Computed values

S substituting for Ni at the Σ7 (321)[-111] symmetric tilt grain boundary in CsCl-type NiAl, substitutional at a Ni site 0.1 Å from the GB plane, one solute per 0.92 nm² by r2SCAN (remark: not checked against measurements) -> segregation energy from a substitutional site in bulk NiAl (negative if bound) -1.26 eV